Simulation summary

lanthanum vanadium oxide LaVO3 (Pnma), neutral vacant O site (Va_O); DFT (r2SCAN); change of the net moment by a vacancy 0.00 μB